DFT results

Calculations on the V(Ba)⁰ defect (site 1 of 2) in barium iron tin oxide (Ba₃Fe₂SnO₉) (P4/mmm) (30-site supercell, all Δμ = 0 relative to the elemental phases) with PBEsol yield a defect formation energy of 7.93 eV.